Calculated properties

Rh (111)/rhombohedral Al₂O₃ (0001), lattice match 3 by r2SCAN+rVV10 (remark: this method failed a lab check: work of separation) -> interface separation energy 1.36 J m-2
ZrN (100)/Nb₂AlC (0001) by r2SCAN+rVV10 -> interface separation energy 2.79 J m-2, smallest cross-interface atomic separation 2.74 angstrom, contact potential Vc -2.71 eV
β-W (110)/SiGe (110) by r2SCAN+rVV10 (remark: this method failed a lab check: work of separation) -> interface separation energy 4.20 J m-2
Fm-3m Ar(111) on P21/m PbTi3O7(001) by r2SCAN+rVV10 -> interface separation energy 0.169 J m-2, smallest cross-interface atomic separation 3.27 angstrom, interfacial dipole energy -0.324 eV